DFT results

1. F on O's site in amorphous InGaZnO4, at an O site originally bonded to Ga at 1.83 Å, Ga at 1.85 Å, Zn at 1.96 Å, Fermi level at the conduction band minimum, against ½F2 and ½O2: HSE06 (relaxed in HSE06) (remark: a learned potential made the glass; not checked against measurements; one site in one model) formation energy (charge +1) -0.18 eV
2. methyl-functionalized amorphous SiO2 (model of SiOCH) with 2.8 Si-CH3/nm² and 1.4 OH/nm², reaction O-[C3H9Si]* + AlCl3 → O-AlCl2* + [C3H9Si]Cl at a full inhibitor layer of (dimethylamino)trimethylsilane (bound by SiMe3(NMe2) + H* → SiC3H9* + C2H7N; 0.7 per nm²), 10 Pa gas pressure, 1.45 nm² cell: transition-state theory on r2SCAN+rVV10 (remark: not checked against measurements; one patch of a glass that a learned potential made; the slab may have a lower form; with estimated vibrations) log10 of the rate constant of desorption of the gaseous product in s⁻¹ (250 °C) 9.5, log10 of the reaction probability per collision (250 °C) -7.0